DFT results

Task: estimate the DFT (PBEsol) result for Al$_2$V$_3$Mo$_3$ [Pmm2].
Answer: density of states N(E) averaged over approximately E$_F$ ± 0.2 eV 1.011 states/eV per atom

Task: estimate the DFT (PBE) result for LaAlO$_3$ [Imma].
Answer: directional harmonic mean hole mass ⟨1/m$_h$*⟩⁻¹ 1.536 m_e

Task: estimate the LAK result for PbGe$_9$ [Imm2] (-3% uniaxial strain parallel to [100]).
Answer: density of states N(E) averaged over approximately E$_F$ ± 0.2 eV 0.051 states/eV per atom

Task: estimate the DFT (PBEsol) result for Cd$_2$AgIn [F$\bar{4}$3m].
Answer: mean atomic volume 21 Å³/atom

Task: estimate the DFT (PBEsol) result for GeSe$_2$ [I$\bar{4}$2d] (+4.5% uniaxial strain parallel to [001]).
Answer: mean atomic volume 27 Å³/atom

Q: What does DFT (PBEsol) give for RuNiCu$_2$Al$_4$ [Pmmm]?
A: The E$_f$ is -0.5 eV per atom.

Task: estimate the PET-OMat-S (machine-learned potential) result for WNbIr$_2$Co$_4$ [Amm2].
Answer: mean atomic volume 13 Å³/atom

Task: estimate the DFT (PBEsol) result for MnCoNi$_6$ [Pmm2].
Answer: magnetic moment per atom 1.1 μB/atom